O vacancy close to the Ge(001)/Al2O3 interface, interface 2 between the lower (001) face of Ge and amorphous Al2O3, 6.0 Å into the Al2O3, 3 Al nearest neighbours / HSE06 (remark: one site in one model; shallow levels aren't counted; includes a wider rearrangement of the stack; a lower structure may be missing) / stable charge across the gap of Ge 2 e
O vacancy close to the Ge(001)/GeO2 interface, depth in a-GeO2 = 0.4 Å, relative to interface 1 / r²SCAN (remark: one site in one model; shallow levels aren't counted) / stable charge across the gap of Ge 0.00 e
O vacancy close to the Ge(001)/HfO2 interface, in a-HfO2 at a distance of 4.6 Å from interface 1, where the upper Ge(001) surface meets HfO2, at a position bonded to 3 Hf / TASK (remark: one site in one model; shallow levels aren't counted; includes a wider rearrangement of the stack; a lower structure may be missing) / stable charge across the gap of Ge 2 e